Simulation summary

Task: estimate the r2SCAN and PBEsol+U result for CrAgSe2 (R3m).
Answer: ε(0) 19.0

Task: estimate the r2SCAN+SOC result for negative charge carriers (e⁻) in Rh4GaLiO8 (F-43m) (remark: The undoped crystal's own electrons and holes change the coefficient by 10 μV/K or more up to 10¹⁸ per cm³ at 900 K, and the second set's often at heavier doping and lower temperature too. Those values hang on the gap, and on giving electrons and holes the same relaxation time. r2SCAN usually makes a gap too narrow. HSE06 gives these bands a gap of 2.67 eV).
Answer: S at carrier concentration 1e+18 cm⁻³ and T = 600 K -608 μV/K, S at carrier concentration 1e+19 cm⁻³ and T = 600 K -410 μV/K, S at carrier concentration 1e+20 cm⁻³ and T = 600 K -220 μV/K and S at carrier concentration 1e+21 cm⁻³ and T = 600 K -75 μV/K